Calculated properties

## (20-21) omega-zirconium surface
r2SCAN results
surface energy: 1.84 J m-2
experiment: Zr (α (hcp), P63/mmc): mean surface energy 1.9 J/m²